- Sr₃SiCl₂ [#12], Te substitutional on Cl (Te_Cl), substituted fraction x = 1/10: PET-OMAD-S (machine-learned potential) substitution energy 0.86 eV
- Sr₃MgN (strontium magnesium nitride) [#166], P substitutional on N (P_N), substituted fraction x = 1/7: hybrid DFT (HSE06) (remark: doubtful: it includes the strain energy of another functional's geometry) substitution energy -1.40 eV
- ZrPdSi (zirconium palladium silicide) [#157], Al substitutional on Si (Al_Si) (next to 6 Pd and 3 Zr), substituted fraction x = 1/9: DFT (PBEsol) substitution energy 0.68 eV
- BaNb₄O₆ (barium niobium oxide) [#65], Cl substitutional on O (Cl_O) (4-fold site), substituted fraction x = 1/18: MACE-MPA-0 (machine-learned potential) substitution energy 4.94 eV
- SrSnGeO5 [C2/c], Sb substituting for Sn, 1 in 4: DFT (LDA) (remark: doubtful: it includes the strain energy of another functional's geometry) substitution energy 1.77 eV
- Ni-Ag-In compound Ni₄AgIn [#216], Pd substitutional on Ag (Pd_Ag), substituted fraction x = 1/4: DFT (r2SCAN) (remark: not the ground state; doubtful) substitution energy -0.67 eV
- ordered ZnS₀.₇₅Te₀.₂₅ [#8], Cl substitutional on S (Cl_S) (site 5 of 6), substituted fraction x = 1/12: hybrid DFT (HSE06) substitution energy 1.79 eV
- bixbyite In₂O₃, Ag substitutional on In (Ag_In) (site 1 of 2), substituted fraction x = 1/16: MACE-MPA-0 (machine-learned potential) substitution energy 4.39 eV
- 4H-SiC [#186], Ni substitutional on Si (Ni_Si) (site 2 of 2), substituted fraction x = 1/16: DFT (PBEsol) (remark: doubtful) substitution energy 4.14 eV
- Hf2TiGa2 [P4/mbm], Pb substituting for Ga, 1 in 12: DFT (PBEsol) substitution energy 1.33 eV
- SnNbS₂Se₂ [#164], In substitutional on Sn (In_Sn), substituted fraction x = 1/4: r2SCAN-L (remark: doubtful: it includes the strain energy of another functional's geometry) substitution energy -0.04 eV
- Sc2CuSe [P21/m], Te substituting for Se, 1 in 8: r2SCAN+SOC (remark: doubtful: it includes the strain energy of another functional's geometry) substitution energy 1.51 eV
- NbRh4Al5 [P4/mmm], Ti substituting for Nb, 1 in 4: DFT (PBEsol) substitution energy -0.37 eV
- ordered Si₀.₅Ge₀.₂₅Sn₀.₂₅ [#42], Co substitutional on Si (Co_Si), substituted fraction x = 1/16: DFT (LDA) (remark: doubtful) substitution energy 1.21 eV
- In₃Se₄ (indium selenide) [#166], Pd substitutional on In (Pd_In) (3-fold site), substituted fraction x = 1/12: DFT (r2SCAN) (remark: doubtful: it includes the strain energy of another functional's geometry) substitution energy 1.18 eV
- ordered ZnS₀.₅Se₀.₅ [#25], P substitutional on S (P_S) (site 1 of 3), substituted fraction x = 1/6: DFT (LDA) (remark: doubtful: it includes the strain energy of another functional's geometry) substitution energy 2.62 eV
- Ag₃SiF₇ [#8], In substitutional on Si (In_Si), substituted fraction x = 1/4: DFT (PBEsol) substitution energy 4.92 eV
- Sc-Pd-Cu-Ga compound Sc₄Pd₂CuGa [#166], Al substitutional on Ga (Al_Ga), substituted fraction x = 1/4: BEEF-vdW (remark: doubtful: it includes the strain energy of another functional's geometry) substitution energy 0.34 eV
- W-Al compound WAl₅ [#182], Pb substitutional on Al (Pb_Al) (site 1 of 3), substituted fraction x = 1/40: DFT (r2SCAN) substitution energy 2.81 eV
- Cs₃CdCl₅ (cesium cadmium chloride) [#140], Li substitutional on Cd (Li_Cd), substituted fraction x = 1/4: r2SCAN+D3(BJ)-ATM (remark: doubtful: it includes the strain energy of another functional's geometry) substitution energy 0.77 eV
- Nb-Ni-Al compound NbNi₂Al₅ [#12], Fe substitutional on Ni (Fe_Ni), substituted fraction x = 1/8: vdW-DF2 (remark: doubtful: it includes the strain energy of another functional's geometry) substitution energy 0.61 eV
- W₃Se₂Te₄ [#187], Sb substitutional on Se (Sb_Se), substituted fraction x = 1/8: r2SCAN+rVV10 substitution energy 1.90 eV
- Sr₃Ag₂Zn₂P₄ (strontium silver zinc phosphide) [#164], As substitutional on P (As_P) (3-fold site), substituted fraction x = 1/12: DFT (r2SCAN) substitution energy 0.04 eV
- Ge₁₃Si [#146], P substitutional on Ge (P_Ge) (site 5 of 5), substituted fraction x = 1/52: hybrid DFT (HSE06) (remark: doubtful) substitution energy 0.82 eV
- CsRbSn₂O₃ (cesium rubidium tin oxide) [#166], P substitutional on O (P_O), substituted fraction x = 1/12: DFT (PBEsol) substitution energy 4.70 eV
- Ta₃B₂ (tantalum boride) [#127], F substitutional on B (F_B), substituted fraction x = 1/12: DFT (r2SCAN) substitution energy 0.96 eV
- KNbO₃ (potassium niobium oxide) [#6], La substitutional on K (La_K), substituted fraction x = 1/6: DFT (PBEsol) (remark: doubtful) substitution energy -3.41 eV
- Pd-In compound Pd₃In [#221], Cr substitutional on In (Cr_In), substituted fraction x = 1/8: hybrid DFT (HSE06) (remark: doubtful) substitution energy 1.46 eV
- zinc-blende HgSe [#216], P substitutional on Se (P_Se), substituted fraction x = 1/27: DFT (r2SCAN) substitution energy 1.29 eV
- CuAg₂SiS₄ [#82], Sb substitutional on Cu (Sb_Cu), substituted fraction x = 1/4: DFT (r2SCAN) (remark: doubtful: it includes the strain energy of another functional's geometry) substitution energy 0.67 eV
- BaUO₄ (barium uranium oxide) [#57], Sr substitutional on Ba (Sr_Ba), substituted fraction x = 1/4: SCAN (remark: doubtful: it includes the strain energy of another functional's geometry) substitution energy 0.14 eV
- BiSc₂SbTe₆ [#1], Cd substitutional on Sc (Cd_Sc) (site 2 of 2), substituted fraction x = 1/6: SevenNet-0+D3(BJ) (machine-learned potential) substitution energy 2.48 eV